First-principles data

formula & symmetry & system & functional & result \\
\hline
Al2CS & #166 & +1% uniaxial strain along [1-100] & PBE & unit-cell edge length a 3.229 Å; cell length c 16.46 Å; theoretical density 3.306 g/cm3; mean nearest-neighbour distance 2.219 Å; shortest Al–X distance (X in the first shell) 2.118 Å; largest Al–ligand distance in the first coordination shell 2.141 Å \\
AuFeZr2F11 & #12 & - & PBE+U & unit-cell edge length a 9.630 Å; lattice constant b 6.897 Å; cell length c 7.955 Å; conventional-cell β 116.5 deg \\
FePtNi6 & #123 & - & PBEsol & unit-cell edge length a 3.549 Å; cell length c 7.073 Å; theoretical density 11.24 g/cm3; mean nearest-neighbour distance 2.466 Å \\
Li5Mn3Si2O10 & #1 & - & PBE+U & unit-cell edge length a 5.130 Å; lattice constant b 5.183 Å; cell length c 7.606 Å \\